DFT results

| crystal | case | functional | remark | segregation energy from a substitutional site in bulk Cu (negative if bound) [eV] |
|---|---|---|---|---|
| Ge segregated at the Σ9 (221)[1-10] symmetric tilt grain boundary in fcc Cu | X_Cu substitutional at the GB, distance to GB plane 0.5 Å, one X atom per 0.77 nm² | r²SCAN | this method missed its lab check | -0.25 |